DFT results

Q: What does DFT-PBEsol give for ideal beta-cristobalite GeO$_{2}$?
A: The density ρ is 2.779 g/cc, the average distance from each atom to its closest neighbor is 1.719 Å, the cell length a is 7.938 Å and the mean Ge-site bond distance (CN = 4) is 1.719 Å.
As measured, GeO2 (tetragonal, P42/mnm) has a density of 6.239 g/cm³ (298 K).